Computed values

Within r2SCAN+rVV10, Fm-3m TiC(100) on P63mc CdSe(10-10) is found to have a closest atomic contact across the interface of 1.99 Å and an interfacial dipole of -0.259 eV.
Within r2SCAN+rVV10, monoclinic TaAs2(20-1) on InSe(0001) (P-6m2), coincidence cell 2 is found to have a closest atomic contact across the interface of 3.19 Å and an interfacial dipole of 0.186 eV.
tetragonal BaO2(001) on tetragonal Ba4As2O(001), coincidence cell 2 was studied in r2SCAN+rVV10, where its ideal work of separation equals 0.753 J m⁻², its closest atomic contact across the interface equals 1.86 Å and its interfacial dipole equals 0.0911 eV.
1:2 ordered perovskite Ba3MgNb2O9(11-20) on cubic GaAs(110) was studied in r2SCAN+rVV10, where its ideal work of separation equals 0.953 J m⁻², its closest atomic contact across the interface equals 1.95 Å and its interfacial dipole equals -1.55 eV.
Within r2SCAN+rVV10 with HSE06 band edges, cubic Si(100)/chalcopyrite-type CuPN2(101) is found to have a valence band offset of Si with respect to CuPN2 of 0.556 eV and a conduction band offset of Si with respect to CuPN2 of -1.62 eV.
hexagonal YB2(11-20) on orthorhombic GeSe(100) was studied in r2SCAN+rVV10 (remark: this method failed a lab check: work of separation), where its ideal work of separation equals 1.53 J m⁻².
Within r2SCAN+rVV10, hexagonal Sr(0001) on hexagonal Ti3Se4(10-10), coincidence cell 3 is found to have an ideal work of separation of 1.43 J m⁻², a closest atomic contact across the interface of 2.86 Å and a ΔΦ (Sr relative to Ti3Se4) of -1.81 eV.
Within r2SCAN+rVV10, the Sn(101)/ML SnS junction is found to have an unrelaxed work of adhesion of 0.475 J m⁻², an interlayer spacing at the contact of 3.07 Å, a contact work function of 4.20 eV and a vacuum level shift on adding the 2D layer of -0.173 eV.